Computed values

4H-SiC [P63mc], at 2.5 GPa by DFT (PBEsol) => lowest optical-branch frequency at the BZ center (negative for an imaginary mode) 189.1 cm-1
hexagonal CsHgSb [P63/mmc] by r2SCAN meta-GGA => lowest optical-branch frequency at the BZ center (negative for an imaginary mode) 26.63 cm-1
hexagonal ZrNbN2 [P-6m2], +3% biaxial strain parallel to (0001) by SevenNet-l3i5 (machine-learned potential) => lowest optical-branch frequency at the BZ center (negative for an imaginary mode) 132.6 cm-1
cubic CoSbS [P213], -0.8% biaxial strain parallel to (001) by DFT (PBEsol) => lowest optical-branch frequency at the BZ center (negative for an imaginary mode) 114.2 cm-1
ScAl3N4 [Pm-3m], +3% uniaxial strain along [110] by DFT-LDA => lowest optical-branch frequency at the BZ center (negative for an imaginary mode) 219.1 cm-1
trigonal GeSi5 [P31m], at the lattice parameters of SnSi5 by GFN1-xTB (tight binding) => lowest optical-branch frequency at the BZ center (negative for an imaginary mode) 85.10 cm-1
Zr3Te2S [R32], -0.8% biaxial strain in the (0001) plane by DFT (PBE) => lowest optical-branch frequency at the BZ center (negative for an imaginary mode) 113.5 cm-1
monoclinic InGa3Al2N6 [Cm] by PET-MAD-S 1.6 (machine-learned potential) => lowest optical-branch frequency at the BZ center (negative for an imaginary mode) 113.3 cm-1
trigonal Al2NP [P3m1] by DFT-LDA => lowest optical-branch frequency at the BZ center (negative for an imaginary mode) 147.2 cm-1
Li2CoRhO4 [C2/m] by PET-OMat-S (machine-learned potential) => lowest optical-branch frequency at the BZ center (negative for an imaginary mode) 173.6 cm-1
orthorhombic LiCaCu4 [Cmmm] by AM05 => lowest optical-branch frequency at the BZ center (negative for an imaginary mode) 98.16 cm-1
AlGa [P4/mmm], at 2 GPa by rVV10 => lowest optical-branch frequency at the BZ center (negative for an imaginary mode) 131.3 cm-1
hexagonal NbWSe4 [P-6m2], -3.6% (0001) biaxial strain, out-of-plane dimension fixed by PBE+D3(BJ) => lowest optical-branch frequency at the BZ center (negative for an imaginary mode) 31.50 cm-1
trigonal MgZnSe2 [P3m1] by DFT-LDA => lowest optical-branch frequency at the BZ center (negative for an imaginary mode) 37.80 cm-1
Ca4PI5 [I4/mmm] by PET-OMAD-S+D3(BJ) (machine-learned potential) => lowest optical-branch frequency at the BZ center (negative for an imaginary mode) 13.66 cm-1
Na4BaS2Cl2 [P4/mmm] by DFT (PBEsol) => lowest optical-branch frequency at the BZ center (negative for an imaginary mode) -30.01 cm-1, ε_∞ (isotropic average) 3.116, direction-averaged n(0) 1.765, n_e − n_o 0.129
SnS2 [I-42d] by PET-OMat-S+D3(BJ) (machine-learned potential) (remark: doubtful: it relaxed to a cell whose proportions differ from the given one's by over 8%) => lowest optical-branch frequency at the BZ center (negative for an imaginary mode) 72.69 cm-1
tetragonal Cs2SnCdI6 [P4/m] by PET-OMat-S (machine-learned potential) => lowest optical-branch frequency at the BZ center (negative for an imaginary mode) -46.40 cm-1
PtCu [P4/mmm], at 9 GPa by PET-OMat-S (machine-learned potential) => lowest optical-branch frequency at the BZ center (negative for an imaginary mode) 175.9 cm-1
Ti3GeO8 [C2] by DFT (PBEsol) => lowest optical-branch frequency at the BZ center (negative for an imaginary mode) -26.99 cm-1, ε_∞ (isotropic average) 2.932, direction-averaged n(0) 1.712
TiTaSi2 [P-6m2], +2.4% uniaxial strain along [001] by r2SCAN meta-GGA => lowest optical-branch frequency at the BZ center (negative for an imaginary mode) 138.3 cm-1
wurtzite CuI [P63mc], -0.8% uniaxial strain along [0001] by DFT (PBE) => lowest optical-branch frequency at the BZ center (negative for an imaginary mode) 40.45 cm-1
orthorhombic SrMnOTe [Cmcm] by CHGNet 0.3.0 (machine-learned potential) (remark: doubtful: it relaxed to a cell whose proportions differ from the given one's by over 8%) => lowest optical-branch frequency at the BZ center (negative for an imaginary mode) -37.71 cm-1
hexagonal Ag2InGaO4 [P-6m2] by MACE-MPA-0 (machine-learned potential) => lowest optical-branch frequency at the BZ center (negative for an imaginary mode) 20.67 cm-1
HfO2 [P42/nmc], -1.6% uniaxial strain along [100] by DFT (PBEsol) => lowest optical-branch frequency at the BZ center (negative for an imaginary mode) 12.23 cm-1, ε_∞ (isotropic average) 5.178, direction-averaged n(0) 2.276; vs observed: unstrained HfO2 (phase not stated): electronic permittivity = 4 (refractive index squared), refractive index = 2.08 (at 600 nm, 298 K)
trigonal Te [P3121], uniaxial [1-100] strain of -1.5% by PBEsol+D4 => lowest optical-branch frequency at the BZ center (negative for an imaginary mode) 78.45 cm-1
CeLaTa2Se2 [P4mm] by SevenNet-l3i5 (machine-learned potential) => lowest optical-branch frequency at the BZ center (negative for an imaginary mode) 28.34 cm-1
trigonal HfS2 [P-3m1], at the lattice parameters of PtS2 by DFT-LDA => lowest optical-branch frequency at the BZ center (negative for an imaginary mode) 237.8 cm-1
galena (PbS) [Fm-3m], uniaxial [001] strain of +0.75% by DFT (PBEsol) => lowest optical-branch frequency at the BZ center (negative for an imaginary mode) 58.43 cm-1
InTe, isolated sheet, under an in-plane biaxial strain of +2% by PET-OMat-S (machine-learned potential) => lowest optical-branch frequency at the BZ center (negative for an imaginary mode) 30.94 cm-1
monoclinic Hg2ZnS2Se [Cm] by PET-MAD-S 1.6 (machine-learned potential) => lowest optical-branch frequency at the BZ center (negative for an imaginary mode) 23.17 cm-1
orthorhombic In2Al3P5 [Imm2] by DFT (PBEsol) => lowest optical-branch frequency at the BZ center (negative for an imaginary mode) 60.88 cm-1